Computed values

Task: estimate the DFT (r2SCAN) result for Co3Ir in P6_3/mmc, hexagonal.
Answer: mass per unit volume 13.00 g/cm³, energy relative to the most stable decomposition products 16 meV per atom, cohesive energy 5.31 eV/atom and density of states at the Fermi energy 0.76 per eV per atom

Q: What does DFT-PBEsol give for the (213) surface of LaNiRu in Imma (no spin)?
A: The surface energy γ is 1.58 J/m².

Q: What does DFT (r2SCAN) give for Pd5Pb in C2/m?
A: The E_f is -0.17 eV/atom.

Task: estimate the DFT (r2SCAN) result for rutile-type zirconia.
Answer: E_f -3.68 eV/atom
In the lab, ZrO2 (phase not stated) shows a formation enthalpy of -1100.6 kJ/mol, or -3.8023 eV/atom (298 K).

Q: What does DFT (r2SCAN) give for 1T-Sc2CCl2?
A: The E_f is -1.82 eV/atom.

Q: What does hybrid DFT (HSE06) give for SrBi7V8O32 in P1, triclinic?
A: The theoretical energy band gap is 1.18 eV.

Q: What does r2SCAN+rVV10 give for a (11-1)-oriented surface of Cs2(SH)(SeH) in Pm, monoclinic?
A: The surface energy γ is 0.20 J/m².

Q: What does DFT (r2SCAN) give for Ti6InGa in P-6m2, hexagonal?
A: The mass per unit volume is 5.69 g/cm³, the energy relative to the most stable decomposition products is 24 meV per atom, the cohesive energy is 4.42 eV/atom and the density of states at the Fermi energy is 0.45 per eV per atom.